Calculated properties

According to PET-OMat-S (machine-learned potential), Sr₃V₂Se₇ (I4/mmm) (at p = 1.5 GPa) has a mean atomic volume of 25.1 Å³ per atom.